Calculated properties

crystal	symmetry	case	theory	result
rhombohedral diyttrium carbide	R-3m	+1.5% strain applied along the [0001] axis	r2SCAN	ρλ along the c-axis 53.83 10⁻¹⁶ Ω m²; strain energy Es 1.821 meV per atom; stress along the uniaxial loading direction (positive for tension) 1.579 GPa
HfMoWC2	R3m	-	PBEsol	ρλ along the c-axis 8.881 10⁻¹⁶ Ω m²
tetragonal dihafnium silicide	I4/mcm	-	PBEsol	ρλ along the c-axis 11.01 10⁻¹⁶ Ω m²
tetragonal ordered Hf0.5Zr0.5C	P4/mmm	-	r2SCAN	ρλ along the c-axis 29.41 10⁻¹⁶ Ω m²
trigonal Ti2ZrC3	P-3m1	-	r2SCAN	ρλ along the c-axis 22.84 10⁻¹⁶ Ω m²
hexagonal tungsten carbide	-	[0001] axis strained by +2.4%, remaining dimensions unchanged	PBE	ρλ along the c-axis 24.87 10⁻¹⁶ Ω m²; strain energy Es 17.06 meV per atom; stress along the uniaxial loading direction (positive for tension) 21.32 GPa
Cu3Au-type PdCu3	-	+1.6% (001) biaxial strain, out-of-plane dimension fixed	PBEsol	ρλ along the c-axis 8.123 10⁻¹⁶ Ω m²; strain energy Es 7.067 meV per atom; average in-plane stress (σxx + σyy)/2 (tensile > 0) 5.522 GPa
beta-molybdenum diboride	-	-	r2SCAN	ρλ along the c-axis 6.709 10⁻¹⁶ Ω m²
Be	P63/mmc	at 5 GPa	r2SCAN	ρλ along the c-axis 25.47 10⁻¹⁶ Ω m²
rhombohedral Ag2Cd	R-3m	at the lattice parameters of Ag2In	r2SCAN	ρλ along the c-axis 9.556 10⁻¹⁶ Ω m²
trigonal Pt2Al3	P-3m1	-	r2SCAN	ρλ along the c-axis 28.93 10⁻¹⁶ Ω m²